Computed values

## Ca8PdSnO12 (R-3)
DFT-r2SCAN results
mean atomic volume: 13.0 Å^3/atom

## monoclinic Cs₂CrI₄ (P2₁/c)
r2SCAN+rVV10 results
maximum local moment m_max: 3.71 μ_B
saturation magnetisation μ_0M_s: 0.00 T
energetic preference for ferromagnetism over the lowest-lying alternative ordering: -2 meV per magnetic atom